Calculated properties

Q: What does r²SCAN give for cubic perovskite KPaO3?
A: The bulk modulus is 144 GPa.

Task: estimate the r²SCAN result for HfZrO4 (space group Pban).
Answer: bulk modulus 193 GPa

Task: estimate the GGA-PBEsol result for La3Co4Si2B2Br (space group Amm2).
Answer: bulk modulus 89 GPa

Task: estimate the r²SCAN result for TiTaN2 (space group P4/mmm).
Answer: bulk modulus 327 GPa

Task: estimate the r²SCAN result for ZrVSi (space group P4/nmm).
Answer: bulk modulus 153 GPa

Q: What does r²SCAN give for BaAl2C2 (space group I4/mmm)?
A: The bulk modulus is 96 GPa.

Task: estimate the r²SCAN result for Ba2BiAlO6 (space group P6_3mc).
Answer: bulk modulus 133 GPa

Task: estimate the r²SCAN result for CsSc4Fe2Te2 (space group P4/mmm).
Answer: bulk modulus 32 GPa

Q: What does r2SCAN+rVV10 give for AcWN3 (space group R3c)?
A: The bulk modulus is 178 GPa.

Q: What does r²SCAN give for KCuHfSe3 (space group P2_1/m)?
A: The bulk modulus is 33 GPa.

Task: estimate the r²SCAN result for Ta36InSi17C18 (space group P-6m2).
Answer: bulk modulus 234 GPa

Task: estimate the r²SCAN result for Ba2Cu2Te (space group R-3m).
Answer: bulk modulus 35 GPa

Q: What does r²SCAN give for Ir8Ge7B (space group Pm)?
A: The bulk modulus is 197 GPa.

Task: estimate the r²SCAN result for heazlewoodite (Ni3S2).
Answer: bulk modulus 139 GPa

Q: What does r2SCAN+rVV10 give for Mg2InPN4 (space group I-42m)?
A: The bulk modulus is 163 GPa.

Q: What does r²SCAN give for Hf4Ta4GeSi8As3SeS3 (space group P4mm)?
A: The bulk modulus is 142 GPa.

Task: estimate the r2SCAN+rVV10 result for TaNClF (space group C2/m).
Answer: bulk modulus 23 GPa

Q: What does r2SCAN+rVV10 give for SiAsSe (space group Pnna)?
A: The bulk modulus is 30 GPa.

Task: estimate the r²SCAN result for SbO(AsO4) (space group P2_12_12_1).
Answer: bulk modulus 67 GPa

Q: What does r2SCAN+rVV10 give for In4GeTe4 (space group Pa-3)?
A: The bulk modulus is 28 GPa.

Q: What does r2SCAN+rVV10 give for RbSbO3 (space group Pn-3)?
A: The bulk modulus is 97 GPa.

Task: estimate the r²SCAN result for RhPt2Cu (space group R-3m).
Answer: bulk modulus 245 GPa

Task: estimate the r²SCAN result for La2Rh2Au (space group Cmmm).
Answer: bulk modulus 79 GPa

Q: What does r2SCAN+rVV10 give for eta-AuSn4 (space group Ccce)?
A: The bulk modulus is 65 GPa.

Task: estimate the r²SCAN result for RbLiCuPO4 (space group P3_2).
Answer: bulk modulus 52 GPa

Q: What does r²SCAN give for Zr4SiC3 (space group P6_3/mmc)?
A: The bulk modulus is 186 GPa.

Q: What does GGA-PBEsol give for Sc6Ta3C6S2Br (space group P-3m1)?
A: The bulk modulus is 169 GPa.

Task: estimate the r²SCAN result for Zr2CuSi2PSe (space group P4/nmm).
Answer: bulk modulus 88 GPa

Task: estimate the r2SCAN+rVV10 result for Lu2Bi2In2S9 (space group P2_1/m).
Answer: bulk modulus 36 GPa

Q: What does r²SCAN give for ErZn2 (space group Imma)?
A: The bulk modulus is 78 GPa.

Q: What does r2SCAN+rVV10 give for Bi2MgO6 (space group P-31m)?
A: The bulk modulus is 114 GPa.

Q: What does r²SCAN give for K7AgSi4O12 (space group Pm)?
A: The bulk modulus is 56 GPa.